Q: What does PBE+U give for CoVNb2O8 (Cmm2)?
A: The cell parameter a is 6.620 Å, the lattice constant b is 6.745 Å and the c-axis lattice parameter is 6.181 Å.

Task: estimate the DFT-r2SCAN result for MgZnHf2O6 (R3) (at 6 GPa) (remark: doubtful).
Answer: cell parameter a 5.260 Å, c-axis lattice parameter 13.83 Å, average nearest-neighbor distance 2.011 Å and mean distance d_avg of the 6 nearest atoms from the Hf site 2.074 Å